DFT results

Formula & Symmetry & Case & Functional & Remark & Result \\
\hline
barium tellurate (BaTeO4) & P2_1/c & (001) face, film 6.8 angstroms in thickness & sX-LDA & - & electron affinity 2.6 eV \\
LuPd6Sc3Y2 & Immm & - & GGA-PBEsol & - & density 8.236 g/cm³; mean distance to the nearest neighbour 2.877 Å; lattice constant a 4.750 Å; lattice constant b 6.701 Å; lattice constant c 14.27 Å; mean distance from Y to its 8 nearest neighbours 2.925 Å \\
BiMg5 (10-10) surface & R32 & film 8.0 angstroms in thickness & r²SCAN & - & work function 3.4 eV \\
Al5N6Sc & P31m & - & GGA-PBEsol & - & volume 11 Å³ per atom \\
Co2Ni4Pd (11-20) surface & R-3m & film 5.0 angstroms in thickness & r²SCAN & - & density of states within about 0.2 eV of the Fermi level 0.930 states/eV per atom; spin polarisation near the Fermi level -61.62 %; largest spin moment on one atom 2.151 μB \\
MnOsTaV & I4/mmm & - & WC & doubtful: it includes the strain energy of another functional's geometry & energy of mixing from Ta2MnOs and V2MnOs in the P4/mmm structure 37.19 meV/atom \\
Hf3GeO8 & I-42m & In substituting for Hf (8-fold site), 1 in 12 & r²SCAN & - & net spin moment of the cell 0.941 μB; largest spin moment on one atom 0.075 μB \\
Al5P4As & Cm & (010) surface, 7.8 Å film & HISS & - & ionization energy 6.5 eV \\